PBEsol predicts that TaTiW2 (P4/mmm) (1 + 1 superlattice) has a bulk modulus of 234 GPa.
PET-OMat-S (machine-learned potential) gives Mg₂Si (Fm3̄m) a bulk modulus of 61 GPa. In experiments on it, the bulk modulus is 57 GPa.
PBEsol predicts that SnPb₃S₂Te₂ (Cm) has a median energy of optical excitations of 2.076 eV.
HSE06 predicts that zircon-type ScPO₄ has a ΔHf of -3.1 eV/atom.
r²SCAN+rVV10 gives A15 Mo₃Ge (Pm3̄n) a DOS within ~0.4 eV of EF of 0.473 states/eV per atom.
PET-OMAD-S (machine-learned potential) predicts that NiAs-type BaO (P63/mmc) has a Hill-averaged shear modulus GH of 28.13 GPa, a polycrystalline Young's modulus (Hill) of 74.57 GPa, an elastic stiffness coefficient c11 of 108.8 GPa, an elastic stiffness coefficient c12 of 68.08 GPa, an elastic stiffness coefficient c13 of 30.83 GPa and an elastic stiffness coefficient c33 of 165.1 GPa. Measurements on BaO (rock salt, Fm-3m) find a shear modulus of 36.7 GPa (280 K, adiabatic, Hill average of single-crystal constants, ultrasonic pulse).
LAK gives Rb₂Sn₂AsBi (P3m1) a median energy of optical excitations of 2.644 eV.
r2SCAN gives CoMoTaTi (Imm2) a DOS within ~0.4 eV of EF of 0.817 states/eV per atom, a spin polarization near the Fermi level of 26.28 % and a largest single-site spin moment (m_max) of 1.544 μB.